Simulation summary

[PET-MAD-S 1.6 (machine-learned potential)] Cd₂PbSiAs₄ in I4̄2m: lowest zone-center optical phonon frequency (negative if imaginary) = 48.59 cm-1
[MACE-MPA-0 (machine-learned potential)] Ta₈Si in I4/mmm: lowest zone-center optical phonon frequency (negative if imaginary) = 54.19 cm-1
[PET-OMat-S (machine-learned potential)] MoAu₅ in Cmmm (remark: not the ground state): lowest zone-center optical phonon frequency (negative if imaginary) = 60.43 cm-1
[PET-MAD-S 1.6+D3(BJ) (machine-learned potential)] K2ScTlBr6 in R3: lowest zone-center optical phonon frequency (negative if imaginary) = 18.49 cm-1